Simulation summary

amorphous InGaZnO4 of low density (5.24 g/cm³), In atom (bonded to 6 O; 3.96 Å from the defect) at interstitial H (charge -1; as a hydroxyl; nearest metals Ga at 2.5 Å, In at 2.6 Å, In at 2.9 Å, Ga at 2.9 Å and In at 3.0 Å)
functional: HSE06 on r2SCAN geometries
remark: such values missed their lab check, which had only other elements; a learned potential made the glass; metals trap two of the electrons, and in HSE06 such forms are almost never as stable as charge +1; includes a lasting rearrangement of the glass
QCC C_Q for In-115: 152 MHz